At the DFT (PBEsol) level, C1 N1 V1 Zr1 (P3m1, trigonal) shows a volume of 10.6 Å³ per atom.

At the MEAM (force field) level, 2H-SiC (P63mc) (started as wurtzite) shows an elastic Debye temperature of 1018 K. Experimentally, SiC (3C, F-43m) has a Debye temperature of 1200 K.